First-principles data

Calculations on a free-standing (01-11) film of 6 cation layers cut from hexagonal (P-3m1) La2O3 (orientation referred to a 3.9 Å × 3.9 Å × 6.1 Å cell, 2×1 periodic cell, after adsorption of 1 NH<sub>3</sub> per 55 Å² on each face) with r²SCAN+rVV10 (remark: not checked against measurements) yield a surface stress σ<sub>s</sub> parallel to the 7.86 Å side of the cell (+ tensile, − compressive) of 1.55 N/m, a surface stress σ<sub>s</sub> perpendicular to the 7.86 Å cell vector (negative if compressive) of 0.98 N/m and an absolute shear surface stress along the 7.86 Å lattice vector of 0.27 N/m.